r2SCAN+D3(BJ) gives C<sub>6</sub>H<sub>14</sub>N<sub>4</sub>O<sub>4</sub>Te<sub>2</sub> [P-1, no. 2] (at 2 GPa) (remark: without LO-TO splitting) a highest-frequency Γ mode without LO–TO splitting of 3533 cm⁻¹.

PET-OMat-S (machine-learned potential) predicts that AlAs<sub>2</sub>In<sub>2</sub>P [Imm2, no. 44] (remark: without LO-TO splitting) has a highest-frequency Γ mode without LO–TO splitting of 365 cm⁻¹.

MACE-MPA-0 (machine-learned potential) gives Co<sub>2</sub>Hf<sub>3</sub>Pd<sub>2</sub>Si<sub>5</sub> [Pmm2, no. 25] (remark: without LO-TO splitting) a highest-frequency Γ mode without LO–TO splitting of 375 cm⁻¹.

GGA-PBEsol gives CdPb<sub>4</sub>Se<sub>5</sub> [I4/mmm, no. 139] (remark: without LO-TO splitting) a highest-frequency Γ mode without LO–TO splitting of 169 cm⁻¹.

r2SCAN+D3(BJ) predicts that C<sub>4</sub>H<sub>10</sub>Se [P2<sub>1</sub>, no. 4] (at 3 GPa) (remark: without LO-TO splitting) has a highest-frequency Γ mode without LO–TO splitting of 3171 cm⁻¹.

MACE-MPA-0 (machine-learned potential) predicts that B<sub>2</sub>O<sub>6</sub>SrTl [R-3, no. 148] (remark: without LO-TO splitting) has a highest-frequency Γ mode without LO–TO splitting of 1044 cm⁻¹.

DFT-LDA gives Co<sub>3</sub>Fe<sub>2</sub>MnNi<sub>2</sub> [Cmmm, no. 65] (remark: not the ground state; doubtful; without LO-TO splitting) a highest-frequency Γ mode without LO–TO splitting of 304 cm⁻¹.

HSE gives FeN<sub>2</sub>Ti<sub>7</sub> [Fm-3m, no. 225] (remark: not the ground state; doubtful; without LO-TO splitting) a highest-frequency Γ mode without LO–TO splitting of 629 cm⁻¹.

PET-OMat-S (machine-learned potential) predicts that Se<sub>6</sub>Sn<sub>7</sub>Te [C2/m, no. 12] (remark: without LO-TO splitting) has a highest-frequency Γ mode without LO–TO splitting of 141 cm⁻¹.

BEEF-vdW predicts that NbVN [P4/nmm] (remark: without LO-TO splitting) has a highest-frequency Γ mode without LO–TO splitting of 538 cm⁻¹.

HSE predicts that Ba<sub>4</sub>Ga [I4/m, no. 87] (remark: without LO-TO splitting) has a highest-frequency Γ mode without LO–TO splitting of 103 cm⁻¹.

MACE-MPA-0 (machine-learned potential) predicts that Sc2Zn5In [Amm2] (remark: without LO-TO splitting) has a highest-frequency Γ mode without LO–TO splitting of 199 cm⁻¹.

GGA-PBEsol predicts that CsKNaP [P-3m1, no. 164] (remark: without LO-TO splitting) has a highest-frequency Γ mode without LO–TO splitting of 181 cm⁻¹.

PET-OMat-S+D3(BJ) (machine-learned potential) predicts that Hg<sub>3</sub>Mg<sub>2</sub>Te<sub>5</sub> [I-4m2, no. 119] (remark: without LO-TO splitting) has a highest-frequency Γ mode without LO–TO splitting of 272 cm⁻¹.

GGA-PBEsol gives N<sub>5</sub>Ti<sub>4</sub>Zr [I4/mmm, no. 139] (remark: without LO-TO splitting) a highest-frequency Γ mode without LO–TO splitting of 652 cm⁻¹.

GGA-PBEsol gives GaAl5P6 [P31m] (+0.5% uniaxial strain along [11-20]) (remark: without LO-TO splitting) a highest-frequency Γ mode without LO–TO splitting of 433 cm⁻¹.

GGA-PBEsol predicts that GaSeS [P1] (remark: without LO-TO splitting) has a highest-frequency Γ mode without LO–TO splitting of 376 cm⁻¹.

r2SCAN+D3(BJ) gives S<sub>3</sub>SeZr<sub>2</sub> [Fmm2, no. 42] (remark: without LO-TO splitting) a highest-frequency Γ mode without LO–TO splitting of 321 cm⁻¹.

HSE predicts that Au<sub>2</sub>GaMg [Fm-3m, no. 225] (remark: without LO-TO splitting) has a highest-frequency Γ mode without LO–TO splitting of 230 cm⁻¹.

PET-OMat-S (machine-learned potential) gives Ti2NbRuN4 [P-6m2] (remark: without LO-TO splitting) a highest-frequency Γ mode without LO–TO splitting of 588 cm⁻¹.

GGA-PBEsol gives Fe<sub>3</sub>Mn [P6<sub>3</sub>/mmc, no. 194] (remark: doubtful; without LO-TO splitting) a highest-frequency Γ mode without LO–TO splitting of 317 cm⁻¹.

GGA-PBEsol predicts that AlMgRu [Amm2, no. 38] (remark: without LO-TO splitting) has a highest-frequency Γ mode without LO–TO splitting of 433 cm⁻¹.

MACE-MPA-0 (machine-learned potential) gives Ti7Sn4 [R-3m] (remark: without LO-TO splitting) a highest-frequency Γ mode without LO–TO splitting of 224 cm⁻¹.

rVV10 gives C<sub>26</sub>H<sub>26</sub>S<sub>2</sub> [P-1, no. 2] (at 4 GPa) (remark: without LO-TO splitting) a highest-frequency Γ mode without LO–TO splitting of 3180 cm⁻¹.